RhCo2Ru2Al5 (P4/mmm)
functional: HSE06
bulk modulus B$_0$: 211 GPa

MnPt$_6$Ni (No. 123)
functional: r²SCAN
density of states N(E) averaged over approximately E$_F$ ± 0.2 eV: 0.913 states/eV per atom
spin polarization near E$_F$: -6.79 %
largest local magnetic moment (spin contribution): 4.118 μB

CuZnO$_2$ (No. 156)
functional: r²SCAN+D3(BJ)
calculated electronic band gap: 0.00 eV

Ba2BiCl (R-3m)
functional: PET-OMAD-S (machine-learned potential)
C44: 13.17 GPa
ν$_H$: 0.274
polycrystalline longitudinal sound velocity: 2.353 km s⁻¹
shear sound speed (polycrystalline): 1.313 km s⁻¹
Debye temperature from elastic constants: 128.0 K

SrMnSn (No. 129), at 1.5 GPa
functional: HSE06
calculated electronic band gap: 0.21 eV

FeCo$_4$Sn (No. 12)
functional: MACE-MPA-0 (machine-learned potential)
bulk modulus B$_0$: 154 GPa

LN-type ZnTiO$_3$, +2.4% uniaxial strain along [0001]
functional: r²SCAN
strain-induced change in total energy: 3.511 meV/atom
applied uniaxial stress (σ > 0 for tension): 5.012 GPa

monoclinic FeNbO$_4$ (No. 13), +1% biaxial strain in the (001) plane
functional: r²SCAN
remark: doubtful
electron band mass: 3.56 m_0